{"formula": "[Ga(C3H4N2)(H2O)5]³⁺ + C3H4N2 ⇌ [Ga(C3H4N2)2(H2O)4]³⁺ + H2O in water", "case": "ligand, in any protonation state: pyrazole", "xc": "PBE0-D3(BJ)/SMD//B3LYP-D4 with 12 explicit outer waters", "remark": "the same calculation in ωB97M-V/SMD missed its lab check; the method's mean absolute error on like measurements is 2.2 log units", "log10 of the binding constant at 25 °C": 3.0}
{"formula": "conversion of aqueous [Ca(H2O)9]²⁺ to [Ca(C5H7O2)(H2O)5]⁺ with uptake of one C5H7O2⁻ and loss of 4 H2O", "case": "ligand, in any protonation state: acetylacetonate", "xc": "r²SCAN-D4/SMD//B3LYP-D4 with no outer waters", "remark": "the same calculation in ωB97M-V/SMD missed its lab check; the method's mean absolute error on like measurements is 8.8 log units", "log10 of the binding constant at 25 °C": 12.4}
{"formula": "aqueous equilibrium [Ru(H2O)6]³⁺ + C10H12N2O8⁴⁻ ⇌ [Ru(C10H12N2O8)(H2O)]⁻ + 5 H2O", "case": "ligand, in any protonation state: ethylenediaminetetraacetate", "xc": "PBE0-D3(BJ)/SMD//B3LYP-D4 with no outer waters", "remark": "the same calculation in ωB97M-V/SMD missed its lab check; the method's mean absolute error on like measurements is 8.8 log units", "log10 of the binding constant at 25 °C": 77.8}
{"formula": "[Bi(H2O)8]³⁺ + C3H4N2 ⇌ [Bi(C3H4N2)(H2O)7]³⁺ + H2O in water", "case": "ligand, in any protonation state: imidazole", "xc": "r²SCAN-D4/SMD//B3LYP-D4 with 12 explicit outer waters", "remark": "the same calculation in ωB97M-V/SMD missed its lab check; the method's mean absolute error on like measurements is 1.9 log units", "log10 of the binding constant at 25 °C": 2.2}
{"formula": "Ru(NO3)2(H2O)4+ + NO3- = Ru(NO3)3(H2O)3 + H2O (aqueous)", "case": "ligand, in any protonation state: nitrate", "xc": "PBE0-D3(BJ)/SMD//B3LYP-D4 with 12 explicit outer waters", "remark": "the same calculation in ωB97M-V/SMD missed its lab check; the method's mean absolute error on like measurements is 2.2 log units", "log10 of the binding constant at 25 °C": 2.6}
{"formula": "[Ga(H2O)6]³⁺ + C2H3N3 ⇌ [Ga(C2H3N3)(H2O)5]³⁺ + H2O in water", "case": "ligand, in any protonation state: 1,2,3-triazole", "xc": "LC-ωPBE-D3(BJ)/SMD//B3LYP-D4 with no outer waters", "remark": "the same calculation in ωB97M-V/SMD missed its lab check; the method's mean absolute error on like measurements is 8.8 log units", "log10 of the binding constant at 25 °C": 2.5}
{"formula": "[Cr(H2O)6]³⁺ + C2H3N3 ⇌ [Cr(C2H3N3)(H2O)5]³⁺ + H2O in water", "case": "ligand, in any protonation state: 1,2,4-triazole", "xc": "r²SCAN-D4/SMD//B3LYP-D4 with no outer waters", "remark": "the same calculation in ωB97M-V/SMD missed its lab check; the method's mean absolute error on like measurements is 8.8 log units", "log10 of the binding constant at 25 °C": 2.9}
{"formula": "reaction of [Co(NO3)(H2O)5]⁺ with NO3⁻ in water yielding dissolved [Co(NO3)2(H2O)3] plus 2 H2O", "case": "ligand, in any protonation state: nitrate", "xc": "ωB97M-V/C-PCM//B3LYP-D4 with no outer waters", "remark": "the same calculation in ωB97M-V/SMD missed its lab check", "log10 of the binding constant at 25 °C": 2.8}
{"formula": "complex-formation equilibrium Ag(H2O)5⁺ + C2O4²⁻ = Ag(C2O4)(H2O)2⁻ + 3 H2O in aqueous medium", "case": "ligand, in any protonation state: oxalate", "xc": "ωB97M-V/SMD//B3LYP-D4 with no outer waters", "remark": "this method missed its lab check; the method's mean absolute error on like measurements is 8.1 log units; a structure keeps a stray imaginary mode", "log10 of the binding constant at 25 °C": 7.5, "standard Gibbs energy of reaction at 25 °C [kJ/mol]": -42.8}
{"formula": "aqueous equilibrium [Fe(H2O)6]³⁺ + C6H5O7³⁻ ⇌ [Fe(C6H5O7)(H2O)3] + 3 H2O", "case": "ligand, in any protonation state: citrate", "xc": "PBE0-D3(BJ)/SMD//B3LYP-D4 with 12 explicit outer waters", "remark": "the same calculation in ωB97M-V/SMD missed its lab check; the method's mean absolute error on like measurements is 2.2 log units", "log10 of the binding constant at 25 °C": 19.7}
{"formula": "aqueous complexation of [Ni(H2O)6]²⁺ by C2H7NO yielding [Ni(C2H7NO)(H2O)4]²⁺ + 2 H2O", "case": "ligand, in any protonation state: ethanolamine", "xc": "ωB97M-V/C-PCM//B3LYP-D4 with no outer waters", "remark": "the same calculation in ωB97M-V/SMD missed its lab check", "log10 of the binding constant at 25 °C": 9.8}
{"formula": "[Al(H2O)6]³⁺ + C2H6O2 ⇌ [Al(C2H6O2)(H2O)5]³⁺ + H2O in water", "case": "ligand, in any protonation state: ethylene glycol", "xc": "ωB97M-V/SMD//B3LYP-D4 with no outer waters", "remark": "this method missed its lab check; the method's mean absolute error on like measurements is 8.1 log units", "log10 of the binding constant at 25 °C": 1.1, "standard Gibbs energy of reaction at 25 °C [kJ/mol]": -6.0}
{"formula": "reaction [Sn(H2O)5]²⁺ + C2H6O7P2²⁻ ⇌ [Sn(C2H6O7P2)(H2O)2] + 3 H2O in aqueous solution", "case": "ligand, in any protonation state: 1-hydroxyethane-1,1-diphosphonate", "xc": "ωB97M-V/SMD//B3LYP-D4 with 12 explicit outer waters", "remark": "this method missed its lab check; the method's mean absolute error on like measurements is 1.8 log units", "log10 of the binding constant at 25 °C": 5.2, "standard Gibbs energy of reaction at 25 °C [kJ/mol]": -29.6}
{"formula": "the aqueous equilibrium [Bi(H2O)8]³⁺ + F⁻ ⇌ [BiF(H2O)7]²⁺ + H2O", "xc": "DLPNO-CCSD(T)/CBS//B3LYP-D4 plus ωB97M-V/SMD solvation with no outer waters", "remark": "the same calculation in ωB97M-V/SMD missed its lab check; the method's mean absolute error on like measurements is 9.5 log units", "log10 of the binding constant at 25 °C": 23.6}
{"formula": "reaction [Fe(H2O)6]²⁺ + C4H4O6²⁻ ⇌ [Fe(C4H4O6)(H2O)3] + 3 H2O in aqueous solution", "case": "ligand, in any protonation state: L-tartrate", "xc": "PBE0-D3(BJ)/SMD//B3LYP-D4 with no outer waters", "remark": "the same calculation in ωB97M-V/SMD missed its lab check; the method's mean absolute error on like measurements is 8.8 log units", "log10 of the binding constant at 25 °C": 10.2}
{"formula": "aqueous-phase equilibrium with reactants [Cu(C3H4N2)(H2O)3]⁺ + C3H4N2 and products [Cu(C3H4N2)2]⁺ + 3 H2O", "case": "ligand, in any protonation state: pyrazole", "xc": "r²SCAN-D4/SMD//B3LYP-D4 with no outer waters", "remark": "the same calculation in ωB97M-V/SMD missed its lab check; the method's mean absolute error on like measurements is 8.8 log units", "log10 of the binding constant at 25 °C": 6.2}
{"formula": "the aqueous equilibrium [Ni(NH3)3(H2O)3]²⁺ + NH3 ⇌ [Ni(NH3)4(H2O)2]²⁺ + H2O", "xc": "PBE0-D3(BJ)/SMD//B3LYP-D4 with no outer waters", "remark": "the same calculation in ωB97M-V/SMD missed its lab check; the method's mean absolute error on like measurements is 8.8 log units", "log10 of the binding constant at 25 °C": 4.4}
{"formula": "reaction of [Ag(H2O)4]⁺ with CN⁻ in water yielding dissolved [Ag(CN)(H2O)] plus 3 H2O", "case": "ligand, in any protonation state: cyanide", "xc": "PBE0-D3(BJ)/SMD//B3LYP-D4 with 12 explicit outer waters", "remark": "the same calculation in ωB97M-V/SMD missed its lab check; the method's mean absolute error on like measurements is 2.2 log units", "log10 of the binding constant at 25 °C": 13.1}
{"formula": "aqueous complexation reaction [Co(H2O)6]³⁺ + C6H4N3⁻ = [Co(C6H4N3)(H2O)5]²⁺ + H2O", "case": "ligand, in any protonation state: benzotriazole", "xc": "PBE0-D3(BJ)/SMD//B3LYP-D4 with no outer waters", "remark": "the same calculation in ωB97M-V/SMD missed its lab check; the method's mean absolute error on like measurements is 8.8 log units; a ligand is largely a radical, so the oxidation state is only formal", "log10 of the binding constant at 25 °C": 29.2}
{"formula": "[Ti(H2O)6]³⁺ + NH3 ⇌ [Ti(NH3)(H2O)5]³⁺ + H2O in water", "xc": "ωB97M-V/SMD//B3LYP-D4 with no outer waters", "remark": "this method missed its lab check; the method's mean absolute error on like measurements is 8.1 log units", "log10 of the binding constant at 25 °C": 4.4, "standard Gibbs energy of reaction at 25 °C [kJ/mol]": -25.0}
{"formula": "aqueous complexation reaction [Fe(H2O)6]³⁺ + C3H3N2⁻ = [Fe(C3H4N2)(OH)(H2O)4]²⁺ + H2O", "case": "ligand, in any protonation state: imidazole", "xc": "PBE0-D3(BJ)/SMD//B3LYP-D4 with 12 explicit outer waters", "remark": "the same calculation in ωB97M-V/SMD missed its lab check; the method's mean absolute error on like measurements is 2.2 log units; a structure keeps a stray imaginary mode", "log10 of the binding constant at 25 °C": 16.9}
{"formula": "the aqueous equilibrium [In(H2O)6]³⁺ + C5H5N ⇌ [In(C5H5N)(H2O)5]³⁺ + H2O", "case": "ligand, in any protonation state: pyridine", "xc": "r²SCAN-D4/SMD//B3LYP-D4 with 12 explicit outer waters", "remark": "the same calculation in ωB97M-V/SMD missed its lab check; the method's mean absolute error on like measurements is 1.9 log units", "log10 of the binding constant at 25 °C": 6.0}
{"formula": "the aqueous equilibrium [Ru(H2O)6]³⁺ + H2PO4⁻ ⇌ [Ru(H2PO4)(H2O)5]²⁺ + H2O", "case": "ligand, in any protonation state: phosphate", "xc": "ωB97M-V/SMD//B3LYP-D4 with 12 explicit outer waters", "remark": "this method missed its lab check; the method's mean absolute error on like measurements is 1.8 log units", "log10 of the binding constant at 25 °C": 3.1, "standard Gibbs energy of reaction at 25 °C [kJ/mol]": -17.4}
{"formula": "ligand substitution [Sc(H2O)7]³⁺ + NO3⁻ → [Sc(NO3)(H2O)5]²⁺ + 2 H2O in water", "case": "ligand, in any protonation state: nitrate", "xc": "ωB97M-V/C-PCM//B3LYP-D4 with no outer waters", "remark": "the same calculation in ωB97M-V/SMD missed its lab check", "log10 of the binding constant at 25 °C": 12.4}
{"formula": "the aqueous equilibrium [Fe(H2O)6]³⁺ + C4H4O5²⁻ ⇌ [Fe(C4H4O5)(H2O)4]⁺ + 2 H2O", "case": "ligand, in any protonation state: L-malate", "xc": "LC-ωPBE-D3(BJ)/SMD//B3LYP-D4 with no outer waters", "remark": "the same calculation in ωB97M-V/SMD missed its lab check; the method's mean absolute error on like measurements is 8.8 log units", "log10 of the binding constant at 25 °C": 29.2}
{"formula": "reaction [Zn(H2O)6]²⁺ + CH4N2S ⇌ [Zn(CH4N2S)(H2O)5]²⁺ + H2O in aqueous solution", "case": "ligand, in any protonation state: thiourea", "xc": "r²SCAN-D4/SMD//B3LYP-D4 with 12 explicit outer waters", "remark": "the same calculation in ωB97M-V/SMD missed its lab check; the method's mean absolute error on like measurements is 1.9 log units; a structure keeps a stray imaginary mode", "log10 of the binding constant at 25 °C": -0.8}
{"formula": "reaction [Cd(H2O)7]²⁺ + C6H4O2²⁻ ⇌ [Cd(C6H4O2)(H2O)3] + 4 H2O in aqueous solution", "case": "ligand, in any protonation state: catecholate", "xc": "ωB97M-V/SMD//B3LYP-D4 with no outer waters", "remark": "this method missed its lab check; the method's mean absolute error on like measurements is 8.1 log units", "log10 of the binding constant at 25 °C": 22.0, "standard Gibbs energy of reaction at 25 °C [kJ/mol]": -125.8}
{"formula": "conversion of aqueous [Zn(H2O)6]²⁺ to [Zn(C2H3O3)(H2O)4]⁺ with uptake of one C2H3O3⁻ and loss of 2 H2O", "case": "ligand, in any protonation state: glycolate", "xc": "DLPNO-CCSD(T)/CBS//B3LYP-D4 plus ωB97M-V/SMD solvation with no outer waters", "remark": "the same calculation in ωB97M-V/SMD missed its lab check; the method's mean absolute error on like measurements is 9.5 log units", "log10 of the binding constant at 25 °C": 6.9}
{"formula": "complexation reaction [TiF4(H2O)2] + F⁻ ⇌ [TiF5(H2O)]⁻ + H2O in aqueous solution", "xc": "PBE0-D3(BJ)/SMD//B3LYP-D4 with 12 explicit outer waters", "remark": "the same calculation in ωB97M-V/SMD missed its lab check; the method's mean absolute error on like measurements is 2.2 log units", "log10 of the binding constant at 25 °C": 5.7}
{"formula": "aqueous ligand substitution [Bi(H2O)8]³⁺ + C2H8N2 → [Bi(C2H8N2)(H2O)5]³⁺ + 3 H2O", "case": "ligand, in any protonation state: ethylenediamine", "xc": "PBE0-D3(BJ)/SMD//B3LYP-D4 with 12 explicit outer waters", "remark": "the same calculation in ωB97M-V/SMD missed its lab check; the method's mean absolute error on like measurements is 2.2 log units; a structure keeps a stray imaginary mode", "log10 of the binding constant at 25 °C": 13.0}
{"formula": "ligand substitution [Ga(H2O)6]³⁺ + C2H4NO2⁻ → [Ga(C2H4NO2)(H2O)4]²⁺ + 2 H2O in water", "case": "ligand, in any protonation state: glycinate", "xc": "ωB97M-V/SMD//B3LYP-D4 with 12 explicit outer waters", "remark": "this method missed its lab check; the method's mean absolute error on like measurements is 1.8 log units", "log10 of the binding constant at 25 °C": 9.1, "standard Gibbs energy of reaction at 25 °C [kJ/mol]": -52.2}
{"formula": "the aqueous equilibrium [Cu(H2O)6]²⁺ + C3H3N2⁻ ⇌ [Cu(C3H4N2)(OH)(H2O)3]⁺ + 2 H2O", "case": "ligand, in any protonation state: pyrazole", "xc": "ωB97M-V/C-PCM//B3LYP-D4 with no outer waters", "remark": "the same calculation in ωB97M-V/SMD missed its lab check", "log10 of the binding constant at 25 °C": 20.7}